DFT results

crystal, space group, functional, vibrational Helmholtz free energy at 50 K [meV atom⁻¹], vibrational Helmholtz free energy at 100 K [meV atom⁻¹], vibrational Helmholtz free energy at 200 K [meV atom⁻¹], vibrational Helmholtz free energy at 298 K [meV atom⁻¹], vibrational Helmholtz free energy at 600 K [meV atom⁻¹], vibrational Helmholtz free energy at 1000 K [meV atom⁻¹]
defect chalcopyrite HgAl2Se4, "I-4, no. 82", DFT-r2SCAN, 32, 27, 5, -27, -169, -415
PtIn8O8, "Fm-3m, no. 225", DFT-r2SCAN, 50, 48, 34, 12, -95, -295
TlBSe3, "Cc, no. 9", DFT-r2SCAN, 36, 29, 2, -35, -188, -449
Y4C7, "P2_1/c, no. 14", DFT-r2SCAN, 84, 82, 73, 57, -27, -190
SrCrAsO6, "P312, no. 149", r2SCAN+U, 73, 72, 63, 48, -34, -196
Sr6(BP4O16)(PO4), "I-4c2, no. 120", DFT-r2SCAN, 86, 84, 74, 57, -27, -190
PaOBr3, "C2/m, no. 12", r2SCAN+rVV10, 29, 22, -5, -42, -199, -466
NdAlGe2O7, "P2_1/c, no. 14", DFT-r2SCAN, 77, 76, 68, 53, -25, -183
MnGa4O8, "C2/m, no. 12", r2SCAN+U, 75, 74, 67, 54, -22, -177
AgScSe2, P-3m1, DFT-r2SCAN, 23, 17, -9, -46, -203, -472
Ca2LaRuO6, "Pc, no. 7", DFT-r2SCAN, 59, 58, 47, 29, -63, -243
ZnSeO4, "Cmcm, no. 63", DFT-r2SCAN, 72, 70, 60, 43, -44, -215
Ba3Sr4O7, "Immm, no. 71", DFT-r2SCAN, 35, 31, 14, -14, -142, -371
CaCr2Se4, P2/m, DFT-r2SCAN, 31, 28, 10, -19, -150, -383
KMnBi, "P4/nmm, no. 129", r2SCAN+rVV10, 19, 12, -16, -56, -223, -505
L12 Fe3Ge, -, DFT-r2SCAN, 37, 35, 21, -3, -120, -334